Cl monomer on Mo(100)
functional: r2SCAN+rVV10
remark: this method missed its lab check on barriers; the slab's magnetism may be an artefact
lowest hopping diffusion barrier: 0.137 eV
E_d (hopping, second easiest direction): 0.153 eV